Computed values

## fluorinated m-HfO2(-111) slab with 18.3 F atoms per nm² of surface, I atom (bonded to Hf; one of 3 alike) of intact adsorbed HfI4, adsorbate coverage of 0.76 per nm²
r2SCAN ΔSCF on r2SCAN+rVV10 geometries results
remark: not checked against measurements; the surface is metastable, as it has a lower form; at best metastable, as a reacted form is lower; a bond of the surface opens
I 3d5/2 core-level shift (CLS) from the line of I bound to Hf in gas-phase HfI4: -1.16 eV
I 3d5/2 BE shift, initial-state part (reference: I bonded to Hf in gas-phase HfI4): -0.33 eV
final-state contribution to the I 3d5/2 core-level shift relative to I bonded to Hf in gas-phase HfI4: -0.83 eV

## NiAl [Pm-3m], randomly placed Hf atoms on Al sites, 11.8 per 100 lattice sites, or 24% of the Al sites
LDA on PBEsol geometries results
remark: not fully relaxed
density of states at the Fermi level: 0.47 states/(eV atom)

## (001)-oriented polar orthorhombic Hf0.5Zr0.5O2 (space group Pca2_1) between short-circuited vanadium-terminated VN(111) electrodes, 8 cation planes thick, ordered alloy, rock-salt VN strained to fit the film, abrupt single-domain model, polarization counted from cubic fluorite, polarized from bottom to top, with one O moved from the film's outermost layer into the electrode at the top interface, one per 79 Å², neutral cell
PBEsol with a finer k-mesh on r2SCAN+rVV10 geometries results
remark: the same calculation in r2SCAN+rVV10 missed its lab check; an electrode reconstructed; the vacancy moved or changed its form; the defect may be spread over several sites; includes a change in the film far from the defect
energy with that O displaced into the electrode, relative to leaving it in place: 1.45 eV

## interstitially incorporated Ga in amorphous WSi2, inserted into the largest voids, then relaxed, average over sites
RPBE on r2SCAN geometries results
remark: the same calculation in r2SCAN missed its lab check; a learned potential made the glass; other atoms move most in some hops; single hops understate the barrier to diffusion
lowest hopping barrier (single jump): 0.65 eV
insertion energy at the transition state of the easiest hop, with respect to bulk Ga: 1.23 eV

## zinc-blende ZnS, sulfur divacancy (Vac_S–Vac_S), charge 0, atom: Zn with 2 S at 2.41 to 2.47 Å and 2 Zn at 2.64 to 2.86 Å, part of the defect
r2SCAN ΔSCF results
remark: such values missed their lab check, which had only other elements
Zn 2p BE shift vs. pristine crystal: 0.30 eV
initial-state contribution to the Zn 2p core-level shift relative to the perfect crystal: 0.43 eV
final-state relaxation contribution to the Zn 2p BE shift from the perfect-lattice value: -0.13 eV

## non-crystalline Ga2O3, O atom (bonded to 3 Ga; 2.92 Å from the defect) at interstitial H (charge -1; as H on metal; nearest metals Ga at 1.5 Å, Ga at 2.6 Å, Ga at 2.6 Å, Ga at 2.7 Å and Ga at 3.4 Å)
HSE06 on r2SCAN geometries results
remark: such values missed their lab check; a learned potential made the glass; usually not the lowest form at this charge
¹⁷O quadrupole coupling constant (C_Q): 5.16 MHz

## chlorine incorporated in place of oxygen in an amorphous oxide of In, Ga and Zn in the atomic ratio 1:3:6, oxygen site, original nearest neighbors: Ga 1.82 Å, Zn 1.87 Å, Zn 1.94 Å
DFT-HSE06 results
remark: a learned potential made the glass; not checked against measurements; one site in one model
Fermi level, counted upwards from the conduction band minimum, at which the ion takes two electrons and parts into a neutral O vacancy and a distant ion (charge +1): -0.29 eV

## outward diffusion of S at the stepped Ru(10-15) surface, 1.0 S atoms/nm², from its most stable site up to 2.15 Å deep to that on the surface
r2SCAN+rVV10 + harmonic transition-state theory on rescaled rev-vdW-DF2 geometries and vibrations results
remark: not checked against measurements; a host atom moved far off its site; metastable, as a structure with a displaced host atom lies lower; the saddle leads to a state with a displaced host atom
log₁₀ rate constant (s⁻¹) at 200 °C: 5.1
log₁₀ rate constant (s⁻¹) at 300 °C: 6.5
log₁₀ rate constant (s⁻¹) at 400 °C: 7.4